Simulation summary

r2SCAN meta-GGA gives an O atom (bonded to 2 In and 2 Zn; 3.12 Å from the defect) at an O vacancy (charge 0; the missing O was bonded to 2 In and 2 Zn; nearest metals In at 1.4 Å, Zn at 1.7 Å, In at 2.6 Å, Zn at 2.7 Å and Zn at 3.0 Å) in amorphous In-Zn oxide (In:Zn = 1:1) (remark: not checked against measurements; a learned potential made the glass; it may ionize in a larger cell; with the core hole its sign may differ) an O 1s BE shift (initial state only) vs. mean O BE of the defect-free film of 0.28 eV and an O 1s binding energy shift in the initial-state approximation, relative to the same atom without the defect of 0.09 eV. LAK ΔSCF on r2SCAN geometries predicts that an O atom (bonded to 2 Si at 1.61 to 1.66 Å with an angle of 138°; 2.4 Å from the defect's centre; 3.7 Å into the amorphous SiO2 from the electrode's outer plane) at an O vacancy (1.9 Å into the amorphous SiO2 from the electrode's outer plane) in a stack of amorphous SiO2 capacitor with TiN(001) electrodes and 1.7 excess O atoms per nm² (remark: atoms' shifts narrowly missed their lab check; one small model of the interface) has an O 1s binding energy shift with respect to the same atom without the defect of -0.82 eV. PBEsol ΔSCF on r2SCAN+rVV10 geometries predicts that a C atom (bonded to 2 H, C and Al; C-C 1.54 Å, C-Al 2.01 Å) of intact adsorbed AlEt3 on amorphous HfO2 surface with F at an areal density of 6.7 atoms/nm² (coverage = 0.84/nm2) (remark: not checked against measurements; one small patch, and a learned potential made the glass; the surface is metastable, as it has a lower form) has a ΔBE(C 1s) vs. C bonded to 2 H, C and Al in AlEt3(g) of -0.54 eV. r2SCAN on HSE06 geometries predicts that an Ir-for-Ga substitution in beta-Ga2O3 (C2/m, #12) (charge +2, spin 1, on the Ga site with 6 O at a mean 2.00 Å, about Cs symmetry, nucleus: Ga with 6 O at 1.90 to 2.21 Å, 3.17 Å from the atom with the most spin, mean of 2 alike) has a ⁶⁹Ga quadrupole coupling constant of 13.6 MHz and a local spin population from Voronoi analysis of 0.006 electrons. r2SCAN meta-GGA gives the Σ3 (111)[1-10] STGB in fcc Au (boundary-normal tension at 0 K under lateral constraint, 12-site bicrystal cell (narrowest 2.9 Å across), GB-to-GB distance 14 Å) (remark: not checked against measurements; the boundary gave way in part first, so it may depend much on the loading steps; too small to tell from the scatter between runs) a change in ideal tensile strength relative to the perfect crystal pulled the same way in its primitive cell of -9.7 %. optB88-vdW//rev-vdW-DF2 predicts that the reaction Rh(EtCp)(cod)* + O* → Rh(cod)* + cyclo[C(CH2CH3)(O)CHCHCHCH]* on Rh(111) precovered with 7.6 O per nm² (1.57 nm² cell, cod: 1,5-cyclooctadiene) (remark: the same calculation in rev-vdW-DF2 missed its lab check on clean surfaces' barriers; includes a transfer of charge that depends on the cell, and is probably overstated; the layer has a lower arrangement that the search missed; the barrier may be too high, as the path starts above the reactants' lowest state; the layer rearranges into a higher form than its reference, and a lower one may exist; the search may have missed a lower arrangement of the layer; the barrier may be too low, as DFT didn't follow the whole path; a lower path may have been missed; DFT didn't follow the whole path) has a barrier height from the separately adsorbed reactants of 2.21 eV. r2SCAN meta-GGA gives N on O's site next to Si on Hf's site in HfSiO4 (I41/amd) (charge 0, Cs symmetry) (remark: may depend on the cell's size and k-points) an average distance between the defect Si atom and 3 neighboring O atoms of 1.825 Å, a smallest bond length r(N–Si) at the defect centre of 1.774 Å and a net spin magnetic moment of 1 μB. ωB97X-D3(BJ) predicts that the reactant complex of the gas-phase abstraction Rh(Me-amd)(CO)2 + Br → Rh(CH3NC(CH3)NCH2)(CO)2 + HBr (doublet; Me-amd: N,N'-dimethylacetamidinate) has a ΔS with respect to the free reactants at 298 K and 1 bar of -129.3 J/(mol K), a Rh–Br distance for the extra bond between the two reactants of 2.58 Å, a Mayer bond order of the additional Rh–Br bond between the two reactants of 0.86, a Hirshfeld partial charge summed over the first reactant's atoms of 0.36 e and an α minus β electron population on the first reactant's atoms of 0.75. HSE06 hybrid DFT predicts that a B-for-Si substitution next to a Mg-for-Si substitution in 4H-SiC (P63mc, #186) (4H polytype, charge -2, spin 1/2, on the quasi-cubic site of Si and the quasi-cubic site of Si, about C1 symmetry, nucleus: Si with 4 C at 1.87 to 1.91 Å, 1.88 Å from the atom with the most spin) (remark: the isotropic part lacks core polarization) has an isotropic ²⁹Si hyperfine parameter A_iso of 30.1 MHz and a ²⁹Si anisotropic hyperfine parameter b (with A∥ = a + 2b) of 1.01 MHz. DFT (PBEsol) predicts that the band of the antisymmetric Si-Cl stretch of Cl bonded to Si (one mode per cell) at the reacting site after the step SiHCl3(g) → SiHCl2* + Cl* (at two neighbouring top atoms (bare Si and bare Si)) on Si(111) covered with hydrogen except at the reacting site (simulation cell of 1.2 nm²) (remark: the product may have lower forms) has a band position (harmonic approximation) of 555 cm⁻¹. TASK on r2SCAN geometries gives P-4m2 GaAlAs2 doped with 1.4×10²¹ cm⁻³ Si (12.5% of the Ga sites) (neutral dopants arranged periodically in an ordered alloy, fixed undoped r2SCAN cell, without spin-orbit interaction) (remark: not checked against measurements) an undoped-host Γ-valley offset EΓ − Ec of 0.159 eV, a change in Γ-valley energy upon doping, measured from the conduction band edge of -0.034 eV, a separation above the conduction band edge of the valley at 0.94 of the way from Γ to M, undoped host of 0.352 eV and a Δ energy of the conduction valley 0.94 of the way from Γ to M above the CBM, doped vs. undoped of 0.023 eV. r2SCAN ΔSCF on r2SCAN+rVV10 geometries predicts that a C atom (bonded to 3 H and N; one of 6 alike) of intact adsorbed Al(NMe2)3 on Al2O3(0001) (α phase, clean surface) (coverage = 0.73/nm2) (remark: its lab check passed, but had no case like this; partly dissociated, with a bond stretched by over 18%) has a C 1s core ionization energy (relative to the vacuum level of the surface with no adsorbate, calibrated using one experimental peak) of 290.59 eV. r2SCAN meta-GGA predicts that S substituting for Si at the coincidence interface of tetragonal WSi2(110) with Ta-terminated WC-type TaN(0001) (substituting at the most open Si lattice site, areal density one solute per 0.71 nm², 4:9 cell matching, rotation angle 0.2°, TaN in-plane strains of 3.1% and 2.3%) (remark: not checked against measurements; an idealized interface, with no sites tried inside the TaN) has an impurity segregation energy with respect to a substitutional lattice site in bulk WSi2 (negative if bound) of -0.52 eV. DD-PBE0 on r2SCAN geometries predicts that a-SiO2 with one OH per six Si and one extra Y atom (energetically preferred site of each cell, arithmetic mean over cells) (remark: not checked against measurements; the glass is a bond-switching model) has a (+3/+1) level relative to the valence band maximum of 4.51 eV and a (+1/0) level relative to the valence band maximum of 8.27 eV. r2SCAN meta-GGA predicts that a Zn atom (bonded to 3 O; to 4 O without the defect; 2.93 Å from the defect) at an O vacancy (charge +2; the missing O was bonded to 1 Ga and 2 Zn; nearest metals Ga at 2.3 Å, Zn at 2.4 Å, Zn at 2.9 Å, Ga at 2.9 Å and Ga at 3.1 Å) in amorphous Ga-Zn-O with Ga:Zn = 1:1 (remark: such values missed their lab check; a learned potential made the glass) has a zinc-67 quadrupolar coupling C_Q of 49.3 MHz and an EFG tensor asymmetry of 0.64. HSE06 hybrid DFT predicts that a N-for-O substitution next to an O-site vacancy in cubic Y2O3 (Ia-3, #206) (charge 0, spin 1/2, about C1 symmetry, nucleus: Y with 4 O at 2.20 to 2.34 Å and 1 N at 2.25 Å, 4.25 Å from the atom with the most spin) (remark: hardly checked against measurements for such a metal; the orbital term is left out, and may be large; the isotropic part lacks core polarization) has a ⁸⁹Y hyperfine A-tensor eigenvalue of smallest magnitude of -32.3 MHz, a ⁸⁹Y hyperfine A-tensor eigenvalue of second-largest magnitude of -32.8 MHz and a largest-magnitude principal value of the ⁸⁹Y hyperfine tensor of -42.7 MHz.